DFT results

With DFT-r2SCAN, we obtain for monoclinic ordered Hf0.5Ti0.5Nb2 (space group C2/m, no. 12) (2/2 superlattice) a mean interatomic distance between titanium and its 14 nearest neighbouring atoms of 3.054 Å and a mean interatomic distance between hafnium and its 14 nearest neighbouring atoms of 3.128 Å.
Calculations on Fe4Co2SiGe (space group P-4m2) (1 + 1 superlattice) with LAK (remark: doubtful: it includes the strain energy of another functional's geometry) yield a formation energy per atom of -0.05 eV atom⁻¹.